1. TmN (thulium nitride) in Fm-3m, (110) facet, outermost layer TmN, subsurface TmN, from the bulk band edges: DFT-r2SCAN (remark: 4f levels left out) electron affinity χ 2.82 eV
2. MgScRhO4 in Imma, (001) surface, ending in half a plane of Mg over Sc2O4, from the bulk band edges: DFT-r2SCAN electron affinity χ 2.63 eV
3. Ca₂PN₃ in Cmce, (001) facet, outermost layer N, subsurface Ca, from the bulk band edges: DFT-HSE06 electron affinity χ 0.85 eV
4. BaSrLaBiO6 in P-1, (010) surface, ending in O over O and O, from the bulk band edges: DFT-HSE06 electron affinity χ 3.00 eV
5. Ba3Sr3As2P4 in P-62m, (11-20) surface, ending in 2 Ba over Ba, from the bulk band edges: r2SCAN+rVV10 (remark: The ionisation energy lies outside the usual range, so it may be wrong) electron affinity χ 1.00 eV
6. ordered Mg₀.₇₅Cd₀.₂₅O in Pmn2₁, (010) facet, outermost layer MgCdO, subsurface O, from the bulk band edges: DFT-r2SCAN electron affinity χ 3.31 eV
7. ordered Mg₀.₅Zn₀.₅S in P-4m2, (100) facet, outermost layer ZnS, subsurface MgS, from the bulk band edges: DFT-r2SCAN electron affinity χ 3.65 eV
8. Cu₃Sr₂O₄Br₂ in I4/mmm, (001) facet, outermost layer a half-occupied layer of Br, subsurface Sr, from the bulk band edges: DFT-HSE06 electron affinity χ 4.05 eV